Calculated properties

r2SCAN gives a dilute Si solute in YMoN2 (Pnma) a heat of solution of Si on N's site of 3.47 eV, a heat of solution of Si on N's site at saturation of 4.85 eV and a change of volume by one atom of Si on N's site of 13.1 Å³.

r2SCAN gives a dilute solid solution of silicon in tantalum gallium nitride (Ta2GaN) (P6_3/mmc) a heat of solution of Si on N's site of 3.00 eV, a heat of solution of Si on N's site at saturation of 3.99 eV and a change of volume by one atom of Si on N's site of 13.5 Å³.